Calculated properties

Q: What does PBE give for Cr2Tl (No. 139) (under uniaxial strain of +1.5% in the [001] direction, other dimensions fixed)?
A: The density of states within about 0.2 eV of the Fermi level is 0.995 states/eV per atom, the mean Fermi velocity is 2.864 10⁵ m/s, the energy relative to the unstrained cell is 1.491 meV/atom and the uniaxial stress, positive in tension is 2.032 GPa.

In the lab, SnO2 (P42/mnm) shows a band gap of 3.5 eV (n-type electrode).
Task: estimate the LDA result for rutile SnO2 (P42/mnm) (-1.5% uniaxial strain along [001]).
Answer: calculated smallest direct gap 1.192 eV

Q: What does SCAN give for Mg2CuCd (Fm-3m) (on the lattice of Mg2AuCd)?
A: The calculated band gap is 0.00 eV.

Task: estimate the rev-vdW-DF2 result for PbMgSSe (No. 187).
Answer: electron effective mass 0.40 m_e